Computed values

monoclinic B2NAs [Pm] by r²SCAN => lattice parameter a 5.778 Å, cell parameter along the b axis 2.870 Å, c 7.435 Å, conventional unit cell angle β 96.94 degrees
trigonal K2NaNb3O9 [P3m1] by PBE0@PBE => computed bandgap energy 4.93 eV